First-principles data

crystal & case & theory & remark & s-like net spin within the atom's PAW radius [electrons] & p-projected spin density integrated over the atomic PAW sphere [electrons] \\
\hline
low-density non-crystalline InGaZnO$_{4}$ (mass density 5.53 g/cm³) & O atom (neighbours Ga at 1.84 Å (which has 4 O), Zn at 1.85 Å (4 O), Zn at 1.96 Å (4 O); H at 2.24 Å; 2.24 Å from the defect) at interstitial H (charge 0; as H on metal; nearest metals Zn at 1.7 Å, Zn at 1.7 Å, Ga at 3.0 Å, Zn at 3.3 Å and In at 3.4 Å) & LAK on r2SCAN geometries & a learned potential made the glass; the structure isn't a minimum in HSE06; this form is never the stable one in HSE06 & 0.008 & 0.128 \\